ZrGe(10-10) slab (No. 194), 9.9 Å thick film
functional: PBE
work function: 4.3 eV

Y2AlSnSi2(010) slab (No. 12), 6.2 Å thick film
functional: PBEsol
work function: 3.8 eV

MnCo2Pd (P4mm), (110) surface, 3.9 Å film
functional: PBE
work function: 4.5 eV

InBNSb(11-20) slab (No. 160), 9.0 Å thick film
functional: LDA
work function: 4.6 eV

LiMg2(10-10) slab (No. 164), 8.2 Å thick film
functional: PBEsol
work function: 3.5 eV

ordered Hf0.25Ti0.75(110) slab (No. 123), 4.2 Å thick film
functional: r²SCAN+SOC
work function: 4.0 eV

Ga3Ge2(10-11) slab (No. 166), 10.5 Å thick film
functional: rev-vdW-DF2
work function: 4.3 eV

ordered Sn2.5Ge2.5H2, 2D form, Cl substituted for the outermost H atoms
functional: PBE
remark: doubtful
work function: 6.2 eV